- Cr2 Mn3 O9 Sc1 in P6$_3$cm: r2SCAN crystallographic density D$_x$ 4.90 g cm⁻³, formation energy with respect to competing phases 62 meV/atom, E$_{coh}$ 5.52 eV/atom
- Ba2CrO2(CO3) in P-421m: r²SCAN+U+rVV10 maximum on-site magnetic moment 2.92 Bohr magnetons, net magnetization 0.00 T, energy change from FM to the most stable non-FM ordering -105 meV per magnetic atom
- Al1 B1 Mn1 O4 in Pnma: r²SCAN+U atomic volume 9.3 Å³ per atom
- Ba4 Co1 O12 Re2 in R$\bar{3}$m: r2SCAN calculated VBM–CBM gap 0.64 eV
- Fe3 Sb1 in I4/mmm: r2SCAN crystallographic density D$_x$ 8.58 g cm⁻³, E$_{coh}$ 4.00 eV/atom, density of states at the Fermi energy 0.469 per eV per atom
- VSbOF5 in I4mm: r²SCAN+U formation energy from the elements -2.59 eV/atom
- Ga2 Hg1 Lu1 Zr1 in P4$_2$/mnm: PBE formation energy from the elements -0.47 eV/atom
- C1 Mn2 N2 O1 in C2: r2SCAN energy change from FM to the most stable non-FM ordering -158 meV per magnetic atom
- Ba5 O10 Si2 Sr1 in Fmm2: GW (G0W0 from r²SCAN) calculated VBM–CBM gap 5.79 eV
- Al3 Co2 O20 V5 in Cmcm, element: Li: r²SCANh average Li binding energy at interstitial sites 3.51 eV/atom, average Li intercalation voltage 3.51 V, relative volume change on filling with lithium 4.5 %, inserted Li per f.u. 1, calculated E$_g$ (Li-filled) 1.21 eV, average voltage V$_{ave}$ on Li uptake 3.51 V
- K7Mn2O6I3 in P-6: r2SCAN calculated smallest valence-to-conduction band separation at the same k-point 3.02 eV
- B1 In1 Y3 in Pm$\bar{3}$m: PBE crystallographic density D$_x$ 5.07 g cm⁻³, E$_{coh}$ 4.55 eV/atom, density of states at the Fermi energy 1.12 per eV per atom